Computed values

formula & symmetry & system & functional & remark & electron band mass [m0] & experimental value \\
\hline
rhombohedral PbMgSeTe & R3m, no. 160 & - & DFT-LDA & doubtful: the gap is so narrow that the bands may be inverted & 0.21 & - \\
cubic CsGeBr$_3$ & Pm-3m, no. 221 & lattice parameters set to CsCdBr$_3$ values & SCAN & - & 0.12 & - \\
rhombohedral NaO$_3$Br & R3m, no. 160 & - & DFT (PBEsol) & - & 0.60 & - \\
tetragonal CaC$_2$ & I4/mmm, no. 139 & external pressure of 15 GPa & SCAN & - & 0.39 & - \\
trigonal InAl$_2$P$_2$As & P3m1, no. 156 & - & r2SCAN meta-GGA & - & 0.34 & - \\
YGaN2 & P-4m2 & -3% biaxial strain in the (001) plane, other dimensions held & DFT (PBE) & - & 0.24 & - \\
3C-GaP & - & -1.5% (001) biaxial strain & PBE+rVV10L & - & 0.32 & GaP (F-43m): electron mass 0.25 m_e (n-type, cyclotron mass, B along [100], pulsed-field cyclotron resonance) \\
orthorhombic HGaO$_2$ & Pnnm, no. 58 & lattice parameters set to HAlO$_2$ values & DFT (PBEsol) & - & 0.34 & - \\
half-Heusler TiNiSn & - & external pressure of 2.5 GPa & MS2 & - & 0.68 & TiNiSn (half-Heusler, F-43m): electron mass 1.9 m_e (polycrystal, 1.3e+19 carriers per cm³, 298 K, density-of-states, derived from Seebeck coefficient and carrier density, minor Ti6Sn5 and Sn phases, Seebeck and Hall) \\
β-Li3N & P63/mmc & - & rSCAN & - & 0.36 & - \\
lonsdaleite Si & - & external pressure of 4 GPa & revPBE & - & 0.28 & Si (phase not stated) at ambient pressure: electron mass 0.19 m_e (smallest effective mass) \\
rock-salt PbSe & Fm-3m, no. 225 & - & r2SCAN meta-GGA & - & 0.15 & electron mass 0.048 m_e (NaCl type, density-of-states, single valley) \\
sphalerite (ZnS) & - & - & DFT (PBEsol) & - & 0.17 & electron mass 0.34 m_e (cubic) \\
cubic BN & F-43m, no. 216 & -1.2% [110] uniaxial strain & WC & - & 0.38 & - \\
ScAlGaN3 & P3m1 & - & DFT (PBE) & - & 0.48 & - \\
monoclinic AlBN$_2$ & Cm, no. 8 & - & DFT-LDA & - & 0.71 & - \\
cubic CsNa$_3$F$_4$ & Pm-3m, no. 221 & - & DFT (PBEsol) & - & 0.53 & - \\
cubic Al$_4$SbAs$_3$ & P-43m, no. 215 & - & DFT (PBEsol) & - & 0.15 & - \\
rock-salt NaH & - & - & DFT (PBEsol) & - & 0.46 & - \\
tetragonal Cd$_2$ZnSeTe$_2$ & I-4m2, no. 119 & - & DFT (PBEsol) & - & 0.06 & - \\
tetragonal MgZn$_2$SeTe$_2$ & I-4m2, no. 119 & - & DFT (PBEsol) & - & 0.12 & - \\
rutile-type SiO$_2$ & - & - & DFT (PBEsol) & - & 0.43 & SiO2 (amorphous): electron mass 0.5 m_e (film, tunnelling effective mass, thermally grown thin oxide, Fowler-Nordheim tunnelling) \\
cubic K$_4$BrF$_3$ & Pm-3m, no. 221 & - & DFT-LDA & - & 0.49 & - \\
rhombohedral CaCN$_2$ & R-3m, no. 166 & +1.6% (0001) biaxial strain & DFT (PBE) & - & 0.63 & - \\
rhombohedral InAlO$_3$ & R3m, no. 160 & - & rev-vdW-DF2 & - & 0.26 & - \\
dolomite (CaMgC$_2$O$_6$) & - & - & DFT (PBEsol) & - & 1.75 & - \\
rock-salt RbH & Fm-3m, no. 225 & - & rSCAN & - & 0.48 & - \\
rutile GeO$_2$ & - & external pressure of 12 GPa & r2SCAN+D3(BJ) & - & 0.28 & - \\
α-BeSO$_4$ & - & +1.2% (001) biaxial strain & GLLB-SC & - & 0.68 & - \\
O3-NaScO2 & R-3m & - & DFT (PBE) & - & 1.14 & - \\
trigonal AlBP$_2$ & P3m1, no. 156 & +0.5% (11-20) biaxial strain & r2SCAN meta-GGA & - & 0.29 & - \\
trigonal SbCuS$_2$ & P3m1, no. 156 & - & DFT (PBE) & - & 0.20 & - \\